Relaxed structures from a DFT study of interstitial O near the interface of HfO2 on Si(001)

They can include metastable forms and reference structures, such as a clean host or a free molecule. Learned potentials proposed many of the starting structures, and made any amorphous part.

A periodic cell (H4Hf39O91Si104, charge -2), relaxed in r2SCAN:
238
Lattice="10.8885 0 0 0 10.8885 0 -0.3885 -0.5417 31.6355" pbc="T T T"
O 6.607 9.66 0.043
O 1.434 9.418 0.147
O 1.255 4.2 0.28
Si 7.711 8.432 0.401
Si 0.216 10.496 0.389
Si 5.528 10.825 0.542
Si 2.439 3.089 0.554
Si 0.023 5.227 0.639
Si 5.899 4.984 0.73
Si 2.49 8.283 0.682
Si 7.54 3.21 0.771
Si 1.272 1.343 1.686
Si 9.413 9.498 1.721
Si 4.041 4.115 1.924
Si 1.215 6.797 1.94
Si 6.757 6.827 1.892
Si 4.021 9.568 1.883
Si 6.676 1.403 1.965
Si 9.377 4.075 1.958
Si 8.133 0.01 3.172
Si 2.617 0.057 3.179
Si 10.793 2.645 3.168
Si 5.353 8.169 3.232
Si 10.718 8.183 3.217
Si 5.292 2.713 3.329
Si 2.656 5.481 3.254
Si 8.114 5.522 3.31
Si 1.266 4.062 4.536
Si 6.741 9.548 4.546
Si 1.235 9.566 4.535
Si 9.45 1.348 4.588
Si 3.937 1.356 4.642
Si 6.698 4.122 4.604
Si 3.979 6.846 4.62
Si 9.453 6.847 4.667
Si 5.358 -0.004 5.93
Si 8.074 2.734 5.928
Si -0.062 5.439 5.939
Si 2.593 8.208 5.93
Si 10.793 0.009 5.955
Si 2.594 2.741 5.965
Si 5.335 5.472 5.97
Si 8.059 8.207 5.965
Si 1.245 1.382 7.322
Si 6.705 1.373 7.3
Si 3.967 4.102 7.321
Si 9.437 4.097 7.287
Si 1.269 6.819 7.315
Si 6.699 6.842 7.314
Si 3.979 9.541 7.291
Si 9.423 9.554 7.322
Si 2.63 0.023 8.648
Si 8.079 5.471 8.635
Si 8.06 0.018 8.682
Si 5.338 2.732 8.665
Si 10.779 2.75 8.672
Si 2.621 5.463 8.693
Si 5.32 8.18 8.668
Si 10.778 8.184 8.665
Si 3.965 1.374 10.034
Si 9.426 1.392 10.027
Si 6.715 4.12 9.988
Si 9.416 6.822 10.026
Si 6.672 9.541 10.031
Si 1.272 9.55 10.004
Si 1.245 4.103 10.054
Si 3.99 6.817 10.053
Si -0.069 0.041 11.361
Si 5.319 0.017 11.399
Si 2.604 2.725 11.411
Si 8.07 2.781 11.354
Si 5.36 5.435 11.391
Si -0.102 5.495 11.404
Si 8.006 8.141 11.379
Si 2.613 8.192 11.377
Si 9.412 9.545 12.615
Si 6.674 1.455 12.685
Si 3.995 4.075 12.748
Si 9.414 4.135 12.742
Si 1.253 1.378 12.815
Si 1.285 6.843 12.769
Si 6.674 6.774 12.813
Si 3.951 9.532 12.765
Si 8.082 0.074 13.898
Si -0.168 8.22 14.02
Si -0.087 2.846 14.122
Si 2.692 5.462 14.111
Si 5.265 8.137 14.134
Si 2.625 -0.011 14.179
Si 5.321 2.717 14.157
Si 8.049 5.398 14.187
Si 6.74 9.594 15.188
Si 9.352 1.434 15.314
Si 9.475 6.798 15.419
Si 1.367 4.128 15.521
Si 1.159 9.518 15.458
Si 4.005 1.327 15.58
Si 6.645 4.061 15.595
Si 3.966 6.783 15.631
Si 8.102 8.311 16.522
Si 0.125 0.435 16.577
Si 2.011 7.676 16.639
Si 0.368 5.906 16.689
Si 5.59 0 16.753
Si 7.73 2.331 16.784
Si 2.786 2.82 16.95
O 1.325 1.494 17.025
Si 5.122 5.185 17.055
O 6.69 1.129 17.292
O 4.001 4.025 17.343
O 6.882 7.586 17.308
O 9.086 9.306 17.334
H 8.387 2.883 17.995
O 5.017 9.937 17.994
O 10.413 0.424 18.107
H 2.191 8.07 18.052
O 0.005 5.446 18.203
O 5.684 5.684 18.531
O 2.662 2.529 18.6
Hf 5.918 7.908 19.026
Hf 9.177 10.111 19.192
Hf 1.036 1.404 19.265
O 7.6 8.92 19.487
O 1.675 10.305 19.457
O 3.854 7.839 19.573
O 10.61 2.824 19.745
Hf 3.653 9.963 19.694
O 8.562 6.115 19.831
O 8.058 0.813 19.858
Hf 10.109 4.822 19.907
O 5.946 2.983 19.985
O 4.323 0.986 20.094
Hf 3.93 3.135 20.206
O 10.067 8.675 20.276
Hf 6.788 4.882 20.409
O 2.462 4.569 20.52
O 8.495 3.725 20.578
O 10.506 0.347 20.747
O 6.472 7.026 20.732
O 5.409 9.629 20.678
Hf 6.266 0.758 20.807
O 2.047 1.95 21.066
O 4.791 5.017 21.074
Hf 3.273 6.564 21.121
Hf 8.338 7.771 21.12
Hf 9.21 1.951 21.282
Hf 0.782 9.586 21.419
O 0.284 5.234 21.522
O 1.463 7.612 21.559
O 2.858 10.038 21.617
O 7.481 9.969 21.947
O 7.303 1.914 22.144
Hf 1.604 3.749 22.241
O 4.036 2.839 22.277
O 4.362 7.611 22.334
O 9.086 6.305 22.418
O -0.276 2.777 22.54
O 6.878 4.892 22.481
O 5.221 0.436 22.695
Hf 3.177 0.872 22.658
O 10.098 8.697 22.806
Hf 5.615 9.061 22.762
O 2.997 5.384 22.938
Hf 0.112 6.737 22.96
Hf 4.991 4.482 23.208
O 7.351 7.942 23.216
O 0.977 -0.34 23.285
O 9.174 0.722 23.393
O 1.993 2.196 23.663
Hf 8.562 9.721 23.684
Hf 6.75 1.467 24.037
O 0.805 5.009 24.037
Hf 7.772 5.987 23.987
Hf 0.158 1.433 24.056
O 1.588 7.679 24.333
O 3.258 -0.294 24.449
O 6.045 3.245 24.407
O 5.664 5.969 24.502
O 6.61 10.347 24.536
O 9.885 6.639 24.824
O 4.91 8.542 24.754
Hf 2.57 5.935 24.912
O 3.624 4.181 25.09
O 8.496 4.412 25.18
Hf 1.607 9.559 25.174
O 0.181 2.823 25.514
O 5.053 1.353 25.56
O 7.969 1.503 25.732
Hf 10.454 4.769 25.729
O 8.828 9.584 25.678
O 0.696 0.375 25.792
O 7.584 7.008 25.848
Hf 4.774 10.273 25.827
Hf 5.606 7.219 26.1
Hf 4.301 2.958 26.437
O 1.349 5.573 26.513
O 3.593 6.762 26.493
Hf 9.359 7.741 26.537
O 0.298 8.681 26.711
O 3.031 9.409 26.711
Hf 7.706 3.284 26.773
O 5.85 4.201 26.884
O 6.169 9.176 27.048
Hf 7.945 -0.13 27.232
Hf 0.402 1.8 27.329
O 9.686 3.345 27.327
O 2.419 2.671 27.352
O 9.847 5.962 27.492
O 9.758 0.455 27.845
O 4.415 0.328 27.911
O 7.036 1.715 27.959
Hf 2.204 6.582 28.07
O 6.001 6.75 28.153
O 8.837 8.858 28.197
O 1.374 0.178 28.525
Hf 3.035 9.862 28.64
O 7.758 4.336 28.711
O 3.577 5.273 28.727
Hf -0.145 9.683 28.653
O 4.661 2.951 28.753
Hf 5.778 4.881 28.865
O 1.601 8.388 28.946
Hf 9.975 4.581 28.994
O 6.933 -0.415 29.13
O 0.43 2.927 29.09
Hf 5.581 1.157 29.241
Hf 2.405 3.586 29.166
O 1.098 5.311 29.17
Hf 6.383 8.515 29.168
O 4.434 8.668 29.407
O 7.516 7.414 30.504
O 10.21 10.196 30.514
O 2.743 2.397 30.732
O 5.395 4.848 30.806
O 4.687 0.237 30.853
H 7.382 2.297 30.947
O 9.758 5.088 30.915
H 2.744 7.051 31.165

A periodic cell (H4Hf39O91Si104, charge -2), relaxed in r2SCAN:
238
Lattice="10.8885 0 0 0 10.8885 0 -0.3885 -0.5417 31.6355" pbc="T T T"
O 6.635 9.771 0.029
O 1.388 9.457 0.131
O 1.204 4.231 0.281
Si 7.696 8.509 0.396
Si 0.173 10.536 0.363
Si 5.522 0.025 0.496
Si 2.404 3.137 0.534
Si 10.865 5.267 0.616
Si 5.86 5.041 0.736
Si 2.456 8.334 0.668
Si 7.503 3.27 0.778
Si 1.226 1.39 1.663
Si 9.38 9.556 1.729
Si 3.994 9.64 1.84
Si 3.995 4.166 1.917
Si 1.168 6.846 1.918
Si 6.714 6.896 1.88
Si 6.631 1.468 1.967
Si 9.332 4.137 1.961
Si 2.572 0.102 3.157
Si 8.08 0.062 3.17
Si 10.743 2.69 3.157
Si 2.599 5.527 3.241
Si 5.3 8.229 3.213
Si 10.675 8.225 3.212
Si 5.236 2.764 3.329
Si 8.06 5.581 3.308
Si 1.21 4.109 4.527
Si 1.188 9.611 4.527
Si 6.684 9.598 4.541
Si 3.876 1.402 4.636
Si 9.394 1.397 4.584
Si 6.64 4.175 4.603
Si 3.921 6.897 4.603
Si 9.399 6.898 4.668
Si 5.294 0.038 5.927
Si 10.729 0.045 5.949
Si 8.011 2.776 5.927
Si 10.764 5.477 5.936
Si 2.532 8.247 5.927
Si 2.529 2.786 5.961
Si 5.266 5.519 5.967
Si 7.996 8.253 5.963
Si 1.171 1.426 7.31
Si 6.636 1.413 7.302
Si 3.898 4.144 7.325
Si 9.371 4.137 7.287
Si 1.202 6.856 7.316
Si 6.632 6.887 7.31
Si 3.913 9.582 7.288
Si 9.355 9.593 7.331
Si 2.552 0.066 8.632
Si 8.003 5.507 8.63
Si 7.98 0.053 8.695
Si 5.265 2.767 8.671
Si 10.699 2.778 8.673
Si 2.542 5.496 8.705
Si 5.247 8.217 8.668
Si 10.702 8.207 8.675
Si 3.879 1.403 10.033
Si 9.341 1.43 10.045
Si 6.645 4.158 9.99
Si 9.336 6.837 10.041
Si 1.197 9.597 9.987
Si 6.586 9.573 10.048
Si 1.16 4.121 10.063
Si 3.919 6.852 10.057
Si 5.209 0.043 11.415
Si 10.738 0.065 11.361
Si 2.523 2.747 11.422
Si 7.978 2.819 11.378
Si 5.283 5.459 11.396
Si 10.681 5.481 11.426
Si 2.535 8.245 11.357
Si 7.918 8.159 11.389
Si 9.315 9.578 12.614
Si 6.538 1.511 12.687
Si 1.206 6.872 12.702
Si 1.162 1.398 12.823
Si 3.907 4.111 12.756
Si 9.319 4.124 12.825
Si 6.588 6.791 12.835
Si 3.846 9.557 12.806
Si 7.96 0.128 13.861
Si 10.635 8.197 13.966
Si 2.585 5.519 14.061
Si 2.516 0.033 14.223
Si 5.191 2.747 14.207
Si -0.13 2.834 14.19
Si 5.169 8.141 14.162
Si 7.926 5.412 14.255
Si 6.648 9.633 15.171
Si 9.238 1.417 15.332
Si 9.441 6.787 15.433
Si 1.08 9.46 15.422
Si 1.407 4.115 15.486
Si 3.865 6.769 15.647
Si 3.889 1.348 15.657
Si 6.503 4.073 15.694
Si 8.072 8.365 16.437
Si 10.303 -0.237 16.549
Si 0.335 5.832 16.679
Si 1.919 7.65 16.656
Si 5.527 0.022 16.783
Si 7.653 2.346 16.827
Si 2.745 2.823 17.152
Si 4.97 5.212 17.188
O 9.132 9.526 17.17
O 6.637 1.129 17.336
O 6.948 7.704 17.371
O 1.158 2.458 17.503
O 3.813 4.111 17.656
H 8.374 2.874 18.012
O 10.586 0.354 18.054
H 2.104 8.089 18.058
O 5.019 9.956 18.059
O -0.053 5.39 18.198
O 3.148 1.975 18.643
O 5.605 5.851 18.584
Hf 5.946 7.95 19.097
Hf 1.136 1.456 19.272
Hf 9.282 10.193 19.278
O 7.711 8.966 19.462
O 1.719 10.298 19.479
O 3.839 7.848 19.608
O 5.998 3.223 19.709
Hf 3.667 9.993 19.73
O 8.52 6.118 19.8
O 8.123 0.833 19.909
O -0.204 2.815 19.942
Hf 10.089 4.789 19.92
Hf 4.104 3.021 20.215
O 10.178 8.651 20.165
O 4.539 0.887 20.472
O 2.564 4.407 20.459
Hf 6.812 4.904 20.468
O 8.506 3.711 20.652
O 5.442 9.452 20.674
O 10.528 0.308 20.754
O 6.519 7.149 20.925
Hf 6.451 0.404 20.982
Hf 3.233 6.429 21.047
O 2.189 1.898 21.089
Hf 8.496 7.768 21.115
O 4.847 5.015 21.171
Hf 9.249 1.947 21.371
Hf 0.85 9.53 21.419
O 0.384 5.195 21.457
O 1.481 7.553 21.534
O 2.88 10.013 21.658
O 7.625 9.799 21.906
O 7.274 1.82 22.194
Hf 1.612 3.641 22.186
O 4.381 2.682 22.355
O 9.125 6.198 22.353
O 4.21 7.449 22.378
O 6.924 4.767 22.544
O -0.241 2.753 22.623
O 10.071 8.565 22.644
Hf 3.421 0.804 22.681
Hf 5.668 8.657 22.653
O 5.425 0.018 22.879
O 3.001 5.205 22.901
Hf 0.155 6.643 22.948
O 9.251 0.668 23.294
Hf 5.032 4.419 23.274
O 7.499 7.921 23.339
O 0.83 10.337 23.36
O 2.072 2.05 23.593
Hf 8.726 9.664 23.664
O 0.823 4.934 24.003
Hf 7.823 5.946 23.981
Hf 0.24 1.344 24.075
Hf 6.771 1.473 24.135
O 1.603 7.578 24.302
O 5.7 6.003 24.442
O 3.208 10.416 24.383
O 6.227 3.275 24.715
O 5.125 8.571 24.681
O 9.918 6.618 24.786
Hf 2.607 5.843 24.884
O 6.847 -0.347 25.044
O 3.713 4.119 25.08
O 8.589 4.416 25.119
O 4.826 1.342 25.207
Hf 1.591 9.452 25.183
O 0.288 2.773 25.504
O 8.246 1.635 25.612
O 9.049 9.499 25.606
Hf 10.513 4.693 25.711
Hf 4.763 10.271 25.721
O 0.758 0.315 25.809
O 7.612 6.905 25.896
Hf 5.645 7.194 26.133
Hf 4.43 2.893 26.444
O 3.619 6.744 26.423
O 1.389 5.52 26.471
Hf 9.393 7.651 26.548
Hf 7.665 3.362 26.646
O 3.075 9.335 26.678
O 0.359 8.55 26.779
Hf 7.893 -0.121 26.929
O 5.801 4.375 26.897
O 6.144 9.132 27.031
Hf 0.405 1.768 27.319
O 2.489 2.687 27.328
O 9.681 3.312 27.277
O 6.636 1.727 27.43
O 9.881 5.891 27.462
O 9.728 0.429 27.741
O 4.326 0.41 27.774
Hf 2.186 6.596 28.025
O 8.795 8.815 28.139
O 6.028 6.812 28.202
O 1.348 0.165 28.508
Hf -0.205 9.705 28.616
Hf 3.026 9.852 28.584
O 7.742 4.261 28.666
O 3.575 5.342 28.73
O 4.687 3.005 28.773
O 7.001 -0.259 28.942
Hf 5.791 4.931 28.875
Hf 9.986 4.521 28.965
O 1.654 8.384 28.965
Hf 5.547 1.162 29.103
O 0.452 2.914 29.055
Hf 2.441 3.614 29.116
O 1.09 5.309 29.116
Hf 6.482 8.617 29.11
O 4.538 8.854 29.391
O 7.548 7.504 30.506
O 10.161 10.205 30.48
O 2.714 2.452 30.717
O 4.736 0.345 30.802
O 5.369 4.905 30.814
O 9.725 5.082 30.87
H 7.358 2.354 30.96
H 2.713 7.091 31.16

A periodic cell (H4Hf39O91Si104), relaxed in r2SCAN:
238
Lattice="10.8885 0 0 0 10.8885 0 -0.3885 -0.5417 31.6355" pbc="T T T"
O 1.339 9.325 0.155
O 1.209 4.127 0.266
Si 7.651 8.36 0.365
Si 0.173 10.456 0.401
Si 5.374 10.696 0.423
Si 2.421 3.048 0.524
Si 7.465 3.155 0.718
Si 5.843 4.947 0.716
Si -0.003 5.164 0.653
Si 2.407 8.194 0.666
Si 1.256 1.286 1.666
Si 9.341 9.445 1.682
Si 6.562 1.311 1.83
Si 9.323 3.991 1.915
Si 3.994 4.07 1.915
Si 6.718 6.767 1.881
Si 3.948 9.468 1.86
Si 1.166 6.719 1.957
Si 8.035 -0.05 3.096
Si 10.747 2.57 3.132
Si 2.572 -0.019 3.156
Si 5.302 8.093 3.21
Si 10.649 8.121 3.185
Si 5.241 2.625 3.268
Si 2.609 5.41 3.258
Si 8.073 5.44 3.279
Si 9.38 1.267 4.527
Si 1.214 3.981 4.513
Si 1.181 9.489 4.502
Si 6.689 9.481 4.509
Si 3.901 1.274 4.604
Si 6.652 4.029 4.556
Si 3.937 6.77 4.607
Si 9.409 6.768 4.636
Si 5.316 -0.08 5.9
Si 10.726 -0.074 5.907
Si 2.551 2.652 5.925
Si 8.029 2.653 5.888
Si 5.294 5.379 5.934
Si 10.782 5.363 5.911
Si 2.542 8.133 5.901
Si 8.012 8.131 5.922
Si 9.393 4.013 7.25
Si 1.192 1.294 7.268
Si 6.668 1.29 7.267
Si 3.928 4.005 7.283
Si 1.23 6.734 7.286
Si 6.663 6.756 7.268
Si 3.938 9.461 7.253
Si 9.38 9.462 7.292
Si 2.58 -0.061 8.596
Si 8.02 -0.068 8.648
Si 5.305 2.646 8.635
Si 10.741 2.663 8.624
Si 8.04 5.39 8.597
Si 5.282 8.091 8.619
Si 10.736 8.089 8.641
Si 2.581 5.362 8.65
Si 3.914 1.285 9.985
Si 9.394 1.309 9.984
Si 1.203 4.005 10.017
Si 6.688 4.04 9.957
Si 3.966 6.706 9.991
Si 9.383 6.715 10.007
Si 6.635 9.446 9.99
Si 1.243 9.462 9.96
Si 5.263 -0.079 11.34
Si -0.099 -0.043 11.311
Si 8.059 2.71 11.318
Si 7.973 8.047 11.343
Si 2.587 8.068 11.299
Si 2.568 2.638 11.373
Si 5.329 5.347 11.36
Si 10.747 5.369 11.395
Si 6.625 1.383 12.589
Si 9.391 9.457 12.559
Si 3.956 3.989 12.715
Si 1.272 6.733 12.71
Si 3.93 9.378 12.687
Si 1.228 1.282 12.772
Si 9.398 4.012 12.789
Si 6.657 6.673 12.786
Si 8.036 0.016 13.781
Si 10.715 8.115 13.945
Si 2.577 -0.18 14.055
Si 5.308 2.639 14.095
Si 2.68 5.391 14.092
Si 5.261 8.043 14.106
Si -0.086 2.689 14.176
Si 8.015 5.317 14.203
Si 6.763 9.523 15.108
Si 9.261 1.294 15.294
Si 4.09 1.032 15.361
Si 9.477 6.747 15.395
Si 1.141 9.399 15.412
Si 1.271 4.156 15.516
Si 6.59 3.985 15.609
Si 3.949 6.727 15.621
Si 8.163 8.322 16.44
O 3.14 1.804 16.452
Si 10.358 10.6 16.568
Si 5.632 -0.126 16.702
Si 0.316 5.901 16.731
Si 2.004 7.615 16.657
Si 7.685 2.253 16.774
Si 2.719 3.21 17.113
Si 5.166 5.238 17.105
O 9.215 9.477 17.207
O 6.644 1.056 17.299
O 7.017 7.65 17.334
O 4.011 4.121 17.605
O 5.025 9.854 17.947
O 10.594 0.453 18.024
H 8.38 2.787 17.971
H 2.211 8.068 18.051
O -0.031 5.424 18.236
O 5.757 5.793 18.531
O 2.229 2.724 18.58
Hf 5.974 8.024 19.02
Hf 9.203 10.269 19.315
O 7.702 9.015 19.399
Hf 0.961 1.44 19.514
O 1.661 10.348 19.544
O 3.904 7.92 19.59
Hf 3.668 10.033 19.706
O 10.501 2.849 19.814
O 8.044 0.929 19.898
O 4.265 1.115 19.893
O 8.559 6.183 19.857
O 5.918 3.055 20.038
Hf 10.081 4.884 19.986
Hf 3.868 3.234 20.221
O 10.096 8.786 20.311
Hf 6.801 5 20.456
O 2.444 4.646 20.565
O 5.477 9.8 20.622
O 8.461 3.813 20.675
O 10.456 0.41 20.802
Hf 6.19 0.987 20.759
O 6.498 7.176 20.756
O 2.032 1.999 21.132
O 4.789 5.108 21.057
Hf 3.318 6.665 21.158
Hf 8.362 7.894 21.188
Hf 9.173 2.043 21.403
Hf 0.841 9.615 21.487
O 0.293 5.305 21.574
O 1.495 7.68 21.591
O 2.933 10.107 21.635
O 7.633 9.901 21.888
O 7.27 1.987 22.191
O 4.002 2.929 22.256
Hf 1.633 3.861 22.34
O 4.406 7.724 22.345
O 9.11 6.397 22.434
O 6.871 4.984 22.508
O 5.211 0.524 22.641
O -0.259 2.864 22.586
Hf 5.688 9.165 22.749
Hf 3.163 0.908 22.762
O 10.174 8.777 22.866
O 3.026 5.495 22.968
Hf 0.135 6.806 23.016
Hf 4.99 4.57 23.236
O 1.056 -0.202 23.268
O 7.391 7.999 23.272
O 9.187 0.809 23.409
O 2.015 2.297 23.724
Hf 8.603 9.789 23.73
Hf 7.813 6.046 24.031
Hf 0.18 1.516 24.105
Hf 6.764 1.526 24.103
O 0.849 5.08 24.08
O 5.95 3.28 24.416
O 1.617 7.771 24.361
O 6.655 10.394 24.42
O 3.28 -0.215 24.508
O 5.707 6.029 24.531
O 4.952 8.631 24.766
O 9.918 6.692 24.855
Hf 2.605 6.042 24.974
O 3.643 4.284 25.111
O 8.531 4.453 25.228
Hf 1.641 9.615 25.281
O 5.119 1.364 25.608
O 0.227 2.896 25.558
O 8.841 9.649 25.722
O 0.699 0.431 25.808
O 7.976 1.547 25.777
Hf 10.5 4.841 25.786
O 7.636 7.073 25.86
Hf 4.764 10.307 25.908
Hf 5.66 7.297 26.107
Hf 4.375 3.03 26.411
O 3.649 6.873 26.513
O 1.396 5.7 26.568
Hf 9.39 7.804 26.588
O 0.33 8.743 26.747
O 3.037 9.523 26.8
Hf 7.79 3.318 26.862
O 5.934 4.219 26.904
O 6.22 9.237 27.06
Hf 7.996 -0.102 27.328
O 2.497 2.725 27.349
Hf 0.468 1.858 27.375
O 9.764 3.414 27.376
O 9.879 6.025 27.528
O 9.807 0.529 27.883
O 4.483 0.351 27.956
O 7.086 1.731 28.035
Hf 2.327 6.698 28.143
O 6.106 6.763 28.118
O 8.879 8.93 28.232
O 1.425 0.25 28.561
O 3.669 5.316 28.696
Hf -0.077 9.75 28.692
O 4.724 2.98 28.762
O 7.817 4.354 28.757
Hf 3.115 9.958 28.824
Hf 5.851 4.92 28.885
Hf 10.083 4.655 29.035
O 1.634 8.492 29.013
O 0.525 3.003 29.106
O 6.925 -0.414 29.205
Hf 2.503 3.643 29.163
O 1.192 5.394 29.201
O 4.374 8.468 29.249
Hf 6.361 8.505 29.186
Hf 5.624 1.196 29.292
O 7.492 7.346 30.471
O 10.212 10.239 30.529
O 4.43 -0.026 30.661
O 2.789 2.416 30.723
O 5.357 4.857 30.803
H 7.287 2.278 30.874
O 9.771 5.116 30.937
H 2.664 6.978 31.14
O 6.101 9.005 31.567

A periodic cell (H4Hf39O91Si104, charge +1, net moment 1 μB), relaxed in r2SCAN:
238
Lattice="10.8885 0 0 0 10.8885 0 -0.3885 -0.5417 31.6355" pbc="T T T"
O 1.318 9.365 0.158
O 1.174 4.164 0.28
Si 7.639 8.401 0.392
Si 0.144 10.491 0.388
Si 5.361 10.727 0.417
Si 2.387 3.089 0.54
Si 10.847 5.206 0.632
Si 7.43 3.197 0.725
Si 5.814 4.989 0.716
Si 2.382 8.233 0.674
Si 1.212 1.331 1.662
Si 9.316 9.501 1.696
Si 6.519 1.36 1.834
Si 9.281 4.05 1.912
Si 3.956 4.129 1.918
Si 1.117 6.768 1.949
Si 6.676 6.814 1.888
Si 3.915 9.523 1.859
Si 7.996 0.007 3.101
Si 10.704 2.625 3.126
Si 2.533 0.037 3.155
Si 5.261 8.148 3.213
Si 10.614 8.174 3.192
Si 5.2 2.683 3.271
Si 2.563 5.468 3.254
Si 8.03 5.493 3.284
Si 9.33 1.336 4.523
Si 1.16 4.045 4.503
Si 6.639 9.545 4.508
Si 1.136 9.552 4.501
Si 3.848 1.344 4.605
Si 6.603 4.092 4.559
Si 3.883 6.837 4.601
Si 9.356 6.834 4.637
Si 5.263 -0.013 5.902
Si 10.675 -0.005 5.906
Si 2.492 2.726 5.927
Si 7.979 2.718 5.894
Si 5.239 5.449 5.934
Si 10.731 5.428 5.911
Si 2.493 8.2 5.907
Si 7.958 8.2 5.928
Si 9.336 4.089 7.246
Si 1.132 1.368 7.264
Si 6.605 1.366 7.265
Si 3.856 4.094 7.278
Si 1.167 6.812 7.281
Si 6.597 6.833 7.266
Si 3.879 9.536 7.255
Si 9.317 9.545 7.288
Si 2.517 0.014 8.605
Si 5.224 2.724 8.626
Si 10.681 2.741 8.63
Si 7.974 5.466 8.594
Si 5.222 8.173 8.632
Si 10.675 8.172 8.641
Si 7.955 0.013 8.66
Si 2.521 5.459 8.669
Si 6.587 4.13 9.927
Si 3.846 1.366 9.986
Si 9.324 1.399 9.986
Si 1.143 4.089 10.011
Si 3.891 6.82 10.018
Si 9.309 6.808 9.991
Si 1.17 9.547 9.963
Si 6.562 9.536 10.001
Si 10.721 0.044 11.323
Si 7.937 2.793 11.289
Si 5.188 0.009 11.372
Si 2.507 2.722 11.383
Si 5.257 5.438 11.369
Si 10.673 5.463 11.372
Si 7.903 8.136 11.351
Si 2.519 8.202 11.352
Si 6.543 1.475 12.609
Si 9.316 9.546 12.563
Si 3.904 4.064 12.718
Si 9.252 4.131 12.698
Si 1.2 6.809 12.694
Si 1.148 1.384 12.774
Si 6.565 6.785 12.788
Si 3.832 9.543 12.774
Si 7.95 0.089 13.817
Si 10.663 8.209 13.933
Si 10.611 2.794 14.043
Si 5.262 2.745 14.145
Si 2.595 5.447 14.077
Si 5.154 8.127 14.143
Si 2.512 0.039 14.194
Si 7.942 5.433 14.186
Si 6.624 9.64 15.137
Si 9.2 1.388 15.291
Si 1.022 4.25 15.351
Si 9.388 6.871 15.366
Si 1.1 9.47 15.4
Si 4.005 1.304 15.557
Si 6.583 4.082 15.612
Si 3.865 6.75 15.631
Si 8.076 8.44 16.427
Si 10.337 -0.207 16.536
O 1.672 3.265 16.506
Si 0.219 5.995 16.689
Si 1.936 7.677 16.658
Si 5.565 0.003 16.782
Si 7.667 2.348 16.814
Si 3.092 2.797 17.108
Si 5.127 5.26 17.117
O 9.169 9.572 17.161
O 6.635 1.147 17.325
O 6.995 7.726 17.354
O 4.044 4.062 17.548
O -0.218 0.452 18.002
H 8.391 2.881 17.991
O 5.016 9.941 18.011
H 2.144 8.104 18.059
O -0.031 5.422 18.175
O 5.704 5.855 18.522
O 2.763 2.135 18.553
Hf 5.987 7.986 19.09
Hf 9.306 10.225 19.281
O 7.744 9.033 19.442
Hf 1.076 1.383 19.513
O 3.901 7.863 19.595
O 1.712 10.266 19.558
O -0.222 2.838 19.779
O 6.02 3.216 19.773
O 8.642 6.162 19.831
Hf 3.701 9.974 19.763
O 8.166 0.885 19.877
Hf 10.166 4.845 19.954
O 4.53 0.965 20.16
Hf 4.103 3.099 20.263
O 10.171 8.725 20.257
O 2.564 4.449 20.501
Hf 6.871 4.952 20.455
O 8.57 3.775 20.67
O 5.489 9.538 20.685
O 10.543 0.368 20.778
O 6.582 7.104 20.767
Hf 6.413 0.546 20.884
O 4.87 5.041 21.122
Hf 3.351 6.535 21.143
O 2.128 1.869 21.151
Hf 8.47 7.82 21.161
Hf 9.236 2.003 21.387
O 0.415 5.246 21.521
Hf 0.885 9.541 21.497
O 1.545 7.609 21.589
O 2.967 10.022 21.679
O 7.6 9.922 21.917
O 7.307 1.885 22.152
O 4.187 2.794 22.296
Hf 1.699 3.749 22.286
O 9.176 6.297 22.4
O 4.419 7.573 22.364
O 6.957 4.894 22.513
O -0.185 2.787 22.569
O 5.311 0.317 22.74
Hf 3.281 0.83 22.763
O 10.155 8.682 22.781
Hf 5.699 8.978 22.835
O 3.06 5.357 22.945
Hf 0.193 6.72 23.001
O 7.47 7.945 23.246
O 1.051 -0.339 23.312
Hf 5.08 4.482 23.263
O 9.243 0.746 23.383
O 2.089 2.202 23.701
Hf 8.649 9.735 23.745
Hf 7.879 5.982 24.018
Hf 0.25 1.43 24.098
Hf 6.808 1.45 24.093
O 0.883 4.997 24.054
O 1.656 7.684 24.351
O 3.313 -0.305 24.512
O 6.134 3.246 24.452
O 5.767 5.981 24.518
O 6.753 10.316 24.547
O 9.963 6.632 24.832
O 4.988 8.556 24.777
Hf 2.646 5.944 24.949
O 3.721 4.195 25.107
O 8.584 4.408 25.203
Hf 1.68 9.535 25.283
O 5.118 1.329 25.544
O 0.278 2.82 25.544
O 8.049 1.49 25.748
O 8.979 9.592 25.702
O 0.755 0.363 25.82
Hf 10.544 4.761 25.764
O 7.681 7.033 25.845
Hf 4.814 10.263 25.903
Hf 5.703 7.217 26.128
Hf 4.383 2.95 26.451
O 1.434 5.611 26.54
O 3.678 6.799 26.487
Hf 9.447 7.732 26.58
Hf 7.79 3.273 26.798
O 0.403 8.639 26.773
O 3.092 9.45 26.803
O 5.929 4.182 26.907
O 6.257 9.17 27.06
Hf 8.032 -0.153 27.274
O 9.768 3.343 27.345
Hf 0.484 1.796 27.371
O 2.511 2.676 27.362
O 9.914 5.95 27.501
O 4.509 0.33 27.917
O 9.831 0.464 27.869
O 7.083 1.68 27.96
Hf 2.323 6.649 28.107
O 6.143 6.716 28.13
O 8.911 8.866 28.209
O 1.446 0.197 28.564
O 7.832 4.297 28.729
O 3.671 5.284 28.685
Hf -0.052 9.695 28.699
O 4.743 2.941 28.786
Hf 3.147 9.912 28.806
Hf 5.867 4.871 28.883
Hf 10.072 4.589 29.009
O 1.678 8.447 29.03
O 0.524 2.957 29.098
O 6.972 -0.44 29.181
Hf 2.497 3.621 29.163
O 1.192 5.354 29.179
Hf 6.413 8.48 29.173
Hf 5.66 1.153 29.261
O 4.44 8.47 29.273
O 7.516 7.37 30.513
O 10.189 10.238 30.51
O 4.441 -0.01 30.642
O 2.769 2.439 30.754
O 5.357 4.881 30.8
H 7.26 2.317 30.884
O 9.75 5.12 30.899
H 2.652 7.002 31.167
O 6.104 9.046 31.6
